DFT-r2SCAN run on orthorhombic nickel monogermanide, (010) slab, 5.2 Å thick layer (remark: doubtful: it includes the strain energy of another functional's geometry) finished: specific surface energy = 1.52 J m⁻²
DFT-PBE run on K (elemental potassium), thin film exposing the (110) face, roughly 11 Å in thickness, outermost K sites occupied by Cs finished: average nearest-neighbor distance = 4.539 angstrom, height difference Δz between the highest and lowest atoms = 8.531 angstrom, first-neighbor distance from a substitutional site to the film's host atoms = 5.006 angstrom
PET-OMat-S+D3(BJ) (machine-learned potential) run on Al5Ga3Te2Se3S3 (No. 156) finished: average volume per atom = 24.6 A^3/atom
rev-vdW-DF2 run on SnSSe (Cm), P substituting for Se (site 4 of 4), 1 in 8 (remark: doubtful: it includes the strain energy of another functional's geometry) finished: substitution energy = 1.72 eV
DFT-r2SCAN run on Sc3InAlN5 (No. 44) finished: direction-averaged hole mass m_h (harmonic mean) = 0.492 m0
SevenNet-l3i5 (machine-learned potential) run on Mg3ZnO4 (No. 123) finished: average volume per atom = 9.8 A^3/atom
DFT-PBE run on Al2AsSb (P3m1) finished: frequency of the lowest Γ-point optical mode (negative values denote imaginary frequencies) = 56.37 cm-1
rev-vdW-DF2 run on GeTe (germanium(II) telluride) (No. 72), ultrathin sheet, number of layers: 2 finished: CBM depth below vacuum = 4.79 eV; vs expt.: GeTe (R3m): electron affinity = 4.2 eV (2e+20 carriers per cm³, from Al-Al2O3-GeTe junction, tunnelling)
DFT (LDA) run on InGaSb2 (No. 156), (11-20) slab, 9.1 Å thick layer finished: IP = 5.00 eV
mBJ run on YSc2Al3N6 (No. 10) finished: direction-averaged hole mass m_h (harmonic mean) = 0.410 m0
PBEsol+D3 run on InGaS2 (No. 160) finished: direction-averaged hole mass m_h (harmonic mean) = 0.271 m0
PBE0@PBE run on Hf3ZrS8 (No. 164), ultrathin sheet, 1 monolayer finished: CBM depth below vacuum = 4.49 eV
DFT-r2SCAN run on Pb2HfTiO6 (I4mm), Sb substituting for Pb, 1 in 8 finished: lattice parameter a = 5.713 angstrom, lattice parameter c = 8.246 angstrom, average distance from the dopant site to its 8 nearest neighbors = 2.601 angstrom, relative variation of the volume per atom = 0.577 %
DFT-PBEsol run on Na4MoWO8 (No. 216) finished: average volume per atom = 13.4 A^3/atom
DFT-PBEsol run on InAs (indium monoarsenide) (No. 205), (001) slab, 7.4 Å thick layer (remark: doubtful: the cells may differ in a second way, such as a distortion that only some of them made, so their differences needn't come from the stated change) finished: CBM depth below vacuum = 4.01 eV; vs expt.: InAs (F-43m): electron affinity = 4.9 eV (300 K)
DFT-PBE run on RuSeTe (No. 31) (remark: without LO-TO splitting) finished: highest optical phonon frequency at Γ = 246 cm-1
DFT-r2SCAN run on antifluorite dilithium sulfide finished: formation energy = -1.54 eV per atom; vs expt.: formation enthalpy = -1.525 eV/atom (298.15 K)
HSE06@PBE run on double perovskite Cs2AgInF6 (Fm-3m), (110) surface, 12.7 Å film finished: CBM depth below vacuum = 3.42 eV
DFT-PBEsol run on TaNbC2 (No. 123), (110) slab, 11.1 Å thick layer finished: vacuum work function = 3.71 eV
PBE+D4 run on B2PN, ultrathin sheet finished: max. Γ phonon freq. (computed cell) = 1243 cm-1
DFT-PBEsol run on GeSi5N8 (No. 6), neutral interstitial Ar (Ar(i)), vs. pure elements, 28 atoms/cell finished: energy of formation = 2.82 eV
DFT-PBE run on TiSi2, (001) film, about 9 Å thick, with Hf for the outermost Ti finished: vacuum work function = 3.58 eV
DFT-r2SCAN run on InAl2N2P (No. 156) finished: N(E) within ~0.2 eV of E_F = 0.057 states/eV per atom
DFT-r2SCAN run on TaWSi4 (No. 65), Ti-for-Ta substitution (Ti(Ta)), 1-in-6 replacement (remark: doubtful: it includes the strain energy of another functional's geometry) finished: substitution energy = -0.09 eV
PBE0@PBE run on SnSiO4 (No. 31) finished: computed lowest direct bandgap = 4.612 eV
HSE06@PBE run on Mo3S4Se2 (No. 8), ultrathin sheet, number of layers: 2 finished: computed lowest direct bandgap = 2.097 eV
DFT-PBEsol run on HfZr4N5 (Immm), (010) surface, 4.5 Å film finished: vacuum work function = 2.77 eV
DFT-PBE run on PbSbAsO6 (P312), (11-20) surface, 10.4 Å film finished: CBM depth below vacuum = 4.75 eV
DFT (LDA) run on CaMn2Ge2 (No. 139), (100) slab, 3.9 Å thick layer finished: total magnetic moment per atom = 1.29 Bohr magnetons per atom
DFT-PBE run on AlCu (No. 166), (10-10) slab, 5.6 Å thick layer finished: vacuum work function = 4.37 eV
DFT-PBE run on Pb2SnSe3 (No. 164), In-for-Sn substitution (In(Sn)), 1-in-4 replacement finished: lattice parameter a = 4.349 angstrom, lattice parameter c = 10.69 angstrom, average distance from the dopant site to its 6 nearest neighbors = 3.004 angstrom, relative variation of the volume per atom = -0.559 %
DFT-r2SCAN run on HfSn3O8 (No. 21), neutral Sn vacancy (V(Sn)) (site 2 of 2), periodic cell with 36 atoms finished: total spin moment m_s of the cell = 4 μB, largest atomic spin magnetic moment = 0.816 μB